First-principles data

| Crystal | Space group | Functional | Result |
|---|---|---|---|
| dyscrasite (Ag3Sb) | No. 25 | r²SCAN | unscreened Drude ħω_p 6.27 eV; minimum unscreened plasma energy over polarizations 5.59 eV; lowest bulk plasmon energy 10.53 eV; plasmonic figure of merit −ε′/ε″ at 633 nm 0.42; solar absorptance α_s (opaque) 31 %; daylight transmittance of a 10 nm film 23 % |
| Rb3ThU2O9 | P3m1 | r²SCAN+U | magnetization M 0.07 μ_B/atom |